Within DFT (r2SCAN), a Ga atom (bonded to 5 O; to 4 O without the defect; 3.11 Å from the defect) at an O vacancy (charge +2; the missing O was bonded to 4 Ga; nearest metals Ga at 2.0 Å, Ga at 2.1 Å, Ga at 2.5 Å, Ga at 2.7 Å and Ga at 3.1 Å) in amorphous Ga2O3 (remark: not checked against measurements; a learned potential made the glass; without the cell's charged background, about 0.2 eV higher per unit of positive charge; with the core hole its sign may differ) is found to have a Ga 1s BE shift (initial state only) vs. mean Ga BE of the defect-free film of -0.30 eV and a Ga 1s BE shift (initial state only, same atom, defective minus pristine) of -0.26 eV.